Crystal; Space group; Case; Functional; Remark; ⁶⁹Ga nuclear quadrupole coupling eQV_zz/h [MHz]; N↑ − N↓ in the atom's Voronoi cell [electrons]
wurtzite GaN; P63mc; Be on Ga's site next to Fe on Ga's site, charge 0, spin 3, about C1 symmetry, nucleus: Ga with 4 N at 1.95 Å, 3.17 Å from the atom with the most spin; PBEsol on HSE06 geometries; "a state with opposed spins is lower; not HSE06's ground state; not a gapped ground state in this method"; 3.55; 0.013